Calculated properties

According to PET-OMat-S (machine-learned potential), rhombohedral AlAsNTl (R3m) has a softest optical mode frequency at q = 0 (negative if unstable) of 21.83 cm⁻¹.

According to rVV10, trigonal Pt5S3Se5Te2 (P3m1) has a softest optical mode frequency at q = 0 (negative if unstable) of 14.54 cm⁻¹.

According to GGA-PBEsol, triclinic Br5CdClRbY (P1) (+2% [001] uniaxial strain, lateral dimensions fixed) has a softest optical mode frequency at q = 0 (negative if unstable) of 30.59 cm⁻¹, a mean clamped-ion dielectric constant of 3.068 and a n_avg (long-wavelength limit, mean over directions) of 1.752.

At the MACE-MPA-0 (machine-learned potential) level, PbMnF6 (R-3) shows a softest optical mode frequency at q = 0 (negative if unstable) of 75.87 cm⁻¹.

At the PET-OMAD-S (machine-learned potential) level, monoclinic AgCa2InS4 (Cm) shows a softest optical mode frequency at q = 0 (negative if unstable) of 29.26 cm⁻¹.

According to rVV10, monoclinic S2Se2SnZr (Cm) has a softest optical mode frequency at q = 0 (negative if unstable) of 22.41 cm⁻¹.

At the PET-MAD-S 1.6 (machine-learned potential) level, monoclinic In2N5Sc3 (C2/m) (in the Y2Sc3N5 lattice) shows a softest optical mode frequency at q = 0 (negative if unstable) of 113.9 cm⁻¹.

According to r²SCAN, Ga2B2NAs3 (Cm) has a softest optical mode frequency at q = 0 (negative if unstable) of -581.9 cm⁻¹.